{"compound": "gaseous ScCl3(PMe3)⁻", "system": "doublet, anion of: trichloro(trimethylphosphine)scandium", "method": "ωB97X-D3(BJ)", "shortest center-to-ligand Sc-Cl distance [Å]": 2.422, "max. central atom-ligand distance d(Sc-Cl) [Å]": 2.455, "distance between the scandium and phosphorus atoms [Å]": 2.649, "smallest ∠(Cl–Sc–Cl) [degrees]": 113, "maximum bond angle θ(Cl-Sc-Cl) [degrees]": 126, "smallest angle subtended at scandium by its chlorine and phosphorus neighbours [degrees]": 82}
{"compound": "pristine amorphous InGaZnO4 surface", "system": "recoil ejection of Ga from the surface, single trajectory, Ga bonded to 4 O atoms of the slab and 1.28 Å lower than the highest atom, given 14.85 eV of kinetic energy along the outward normal, 1.16 nm² supercell, T = 0 K", "method": "r²SCAN molecular dynamics", "remark": "a learned potential made the glass", "restoring force on Ga at 8.45 fs [eV/Å]": 4.33, "restoring force on Ga at 17.68 fs [eV/Å]": 4.79, "restoring force on Ga at 26.18 fs [eV/Å]": 4.02, "restoring force on Ga at 37.6 fs [eV/Å]": 3.14, "restoring force on Ga at 50.47 fs [eV/Å]": 1.76, "restoring force on Ga at 62.11 fs [eV/Å]": 1.63}
{"compound": "amorphous gallium zinc oxide with an atomic Ga:Zn ratio of 1:2", "system": "O atom (bonded to 1 Ga and 3 Zn; 2.60 Å from the defect) at an O vacancy holding one H (charge -1; as H on metal; the missing O was bonded to 4 Zn; nearest metals Zn at 1.8 Å, Zn at 1.8 Å, Zn at 2.0 Å, Zn at 2.2 Å and Ga at 3.1 Å)", "method": "LAK on r²SCAN geometries", "remark": "such values missed their lab check; a learned potential made the glass; it may ionize in a larger cell; metals trap two of the electrons, and in HSE06 such forms are almost never as stable as charge +1", "C_Q (e²qQ/h) of ¹⁷O [MHz]": 2.46}
{"compound": "reactant complex of the gas-phase protolysis Cu(hfac)(vtms) + N2H4 → Cu(NH2NH)(vtms) + Hhfac", "system": "singlet; Hhfac: hexafluoroacetylacetone (enol), hfac: hexafluoroacetylacetonate, vtms: vinyltrimethylsilane, SiC5H12", "method": "ωB97X-D3(BJ)", "S − ΣS(free reactants) at 298 K, 1 bar [J/(mol K)]": -168.6, "Hirshfeld charge of the first reactant fragment [e]": -0.14}
{"compound": "S diffusion along the coincidence interface of Cu(001) with TiN(001)", "system": "13:9 surface unit cells, twist angle 33.7°, in-plane strain in TiN of 1.5% and 1.5%", "method": "PBEsol", "remark": "the same calculation in r2SCAN missed its lab check; an idealized interface", "diffusion activation energy along [110], including any defect formation [eV]": 1.17, "diffusion activation energy along [-110], including any defect formation [eV]": 1.17, "activation energy difference relative to bulk diffusion, along the easiest direction [eV]": -0.44, "lowest grain-boundary diffusion activation energy relative to bulk, including the segregation energy [eV]": -1.77}
{"compound": "As on Ga's site near the interface of pseudomorphic In0.5Ga0.5As on InP(001)", "system": "5.2 Å into the In0.5Ga0.5As from interface 1, at a site bonded to 4 As", "method": "HSE06", "remark": "one site in one model; this method missed its lab check", "ε(+1/0) − E_VBM, InP [eV]": 0.94, "conduction band minimum of InP minus the (+1/0) charge transition level [eV]": 0.38}
{"compound": "hexagonal lanthana", "system": "nitrogen–strontium complex (NO–SrLa), charge +3, at a 4-fold site of O, C1 but nearly Cs symmetry, local vibrational mode: the 2nd highest of 3, an asymmetric O-N-O stretch", "method": "HSE06 at r²SCAN's lattice", "remark": "its lab check passed, but had no case like this", "harmonic wavenumber [cm-1]": 1004}
{"compound": "rearranged β-Si3N4(0001) surface, initially clean, in which 3 O take the place of 2 N at 2.0 locations per nm²", "system": "A = 1.50 nm² per surface cell", "method": "r²SCAN+rVV10", "remark": "a rebuilt layer, which a real surface needn't reach; the slab may be too thin", "mean Si–N back-bond length after modification, intact back bonds of surface Si bonded to 1 added O [Å]": 1.735}
{"compound": "InAl3As4", "space_group": "P-43m", "system": "Ni on In's site, an ordered alloy", "method": "DD-RSH-CAM", "remark": "this method missed its lab check", "highest stable defect charge state [e]": 0.00, "lowest value of q among the stable charge states [e]": -1}
{"compound": "bixbyite In2O3", "space_group": "Ia-3", "system": "Al on In's site next to Mo on In's site, charge +2, spin 1/2, on the In site with 6 O at a mean 2.18 Å and the In site with 6 O at a mean 2.19 Å, about C1 symmetry, nucleus: In with 6 O at 2.15 to 2.42 Å, 3.43 Å from the atom with the most spin", "method": "DD-PBE0 on HSE06 geometries", "remark": "rough, as it's sensitive to the k-mesh; the isotropic part lacks core polarization", "A_iso(¹¹⁵In) [MHz]": 46.0, "anisotropic ¹¹⁵In hyperfine interaction constant b (A∥ = a + 2b) [MHz]": 0.92}
{"compound": "TiSi (titanium monosilicide)", "space_group": "Pnma", "system": "silicon-site iron (FeSi), Δμ_i ≤ 0 and vacancy E_f ≥ 0 as the only bounds on the rich limits, no limits from other compounds", "method": "r2SCAN", "remark": "not checked against measurements", "heat of solution of bulk iron at the Ti-rich limit [eV]": 0.18, "heat of solution of bulk iron at the Si-rich limit [eV]": 1.79}
{"compound": "Os (osmium)", "space_group": "P63/mmc", "system": "tensile loading in the [2-1-10] direction, uniaxial stress state", "method": "r2SCAN", "shortest Os–Os bond length at peak stress among bonds present in the unstrained crystal [Å]": 2.62, "longest Os–Os bond length at peak stress (bonds as defined in the unstrained crystal) [Å]": 3.08}